Within r²SCAN+D3(BJ)-ATM, Ta substituting for Ga (4-fold site) in β-Ga2O3 (C2/m) (1 in 16) (remark: doubtful: the moment doesn't fit the electron count, so bands are partly filled on this k-mesh) is found to have a total magnetic moment per cell of 0.895 Bohr magnetons and a largest local magnetic moment (spin contribution) of 0.377 Bohr magnetons.

The point defect Zr_Nb (next to 12 Al) in Ti₃Nb₃Al₁₀ intermetallic (Cmmm, orthorhombic) (1 in every 6 substituted) was studied in r2SCAN meta-GGA, where its length of lattice vector a equals 7.855 Å, its cell parameter along the b axis equals 16.71 Å, its lattice parameter c equals 3.930 Å, its mean dopant-site bond length (CN = 12) equals 2.882 Å and its relative change in volume per atom equals 1.110 %.

Within HSE12s, the point defect Ge_Ga in ScZn₂Ga intermetallic (P4/mmm, tetragonal) (25% Ge-doped) is found to have a DOS within ~0.4 eV of E_F of 0.372 states/eV per atom.

Sc substituting for Ta in TaRhCo4 (F-43m) (1 in 4) was studied in r²SCAN+rVV10, where its DOS within ~0.4 eV of E_F equals 1.000 states/eV per atom, its electron spin polarization in an energy window around E_F equals -57.63 %, its total magnetic moment per cell equals 28.53 Bohr magnetons and its largest local magnetic moment (spin contribution) equals 1.875 Bohr magnetons.

The (001) surface of NbPt2Pd6 (C2/m) (17.7 Å film) was studied in r2SCAN meta-GGA, where its calculated energy band gap equals 0.00 eV.

Within r2SCAN meta-GGA, the neutral point defect Hf_Ga in Hf₃Co₃Ga intermetallic (Cmcm, orthorhombic) (periodic cell with 42 atoms) is found to have an average outward relaxation of the first-neighbor shell around the defect of 0.027 Å and a maximum host-atom displacement of 0.076 Å.

Within r²SCAN+D3(BJ), the neutral point defect v_Ga (site 2 of 2) in ScInGaN₃ (scandium indium gallium nitride) (P3m1, trigonal) (36-atom host supercell, chemical potentials taken from the elemental phases) is found to have a defect formation enthalpy ΔH_f of 6.53 eV.

Within r2SCAN meta-GGA, the (010) facet of Mg₆S₅Se (C2/m, monoclinic) (slab thickness = 16.6 Å) is found to have a VBM depth below vacuum of 5.21 eV.